Computed values

α-cristobalite SiO2(101) with 4.9 single silanols per nm², band of the Si-O stretch of OH bonded to Si (mixed with the bend of OH bonded to Si; motion of the slab's own bonds; the 2nd highest in wavenumber of 3 such; 3 modes per cell) at the reacting site after the step O-H* + SiPh(OMe)3 → O-SiPh(OMe)2* + MeOH, 1.6 nm² cell by rev-vdW-DF2 (remark: such values missed their lab check in r2SCAN+rVV10; the product may have lower forms) -> harmonic wavenumber (intensity-weighted mean) 936 cm-1